## EuHgSnS4 (Ama2), 151Eu Mössbauer spectrum
r2SCAN+rVV10 results
Eu Mössbauer isomer shift with respect to EuF3: -12.3 mm/s
e²qQ for Eu: -8.58 mm/s
EFG V_zz (Eu): -6.83 ×10²¹ V/m²
europium electric field gradient (EFG) asymmetry parameter: 0.41

## cubic RbK2RhH6 (rubidium potassium rhodium hydride) (Fm-3m, no. 225)
HSE06 results
calculated VBM–CBM gap: 4.7 eV